Computed values

- SnGe2SiO8 (space group Pmmm, No. 47): DFT (PBE) hole mass (harmonic mean over directions) 1.543 m_e
- ordered Hf0.5Zr0.5O2 (space group P-4m2, No. 115), biaxially strained by +1.6% in the (001) plane: DFT (PBEsol) calculated band gap 3.89 eV
- Cd4Zn2S5Te (space group P3m1, No. 156), 0.5 GPa: Stillinger-Weber (force field) volume 24.3 Å³ per atom
- CsCl-type LaHg (space group Pm-3m, No. 221), biaxially strained by +1.5% in the (001) plane: CHGNet 0.3.0 (machine-learned potential) lowest optical phonon at the zone centre (negative if imaginary) 61.53 cm⁻¹
- As2S3, 2D form, in-plane uniaxial ε = +1%, ⊥ shortest lattice translation: DFT (PBEsol) transverse strain in the plane -0.369 %
- Sr2ZrSnO6 (space group I4/m, No. 87), cell parameters taken from Sr2TiSnO6: HSE03 calculated band gap 5.97 eV
- LaLuO3 (space group P3m1), on the lattice of LaScO3: SevenNet-l3i5+D3(BJ) (machine-learned potential) shear modulus (Hill average) 28.42 GPa, Young's modulus (Hill average) 80.24 GPa, elastic constant C11 230.5 GPa, elastic constant C12 180.6 GPa, elastic constant C13 104.1 GPa, elastic constant C33 174.3 GPa
- ordered CdSe0.25Te0.75 (space group Pmm2, No. 25): r2SCAN+D3(BJ) elastic Debye temperature 163.5 K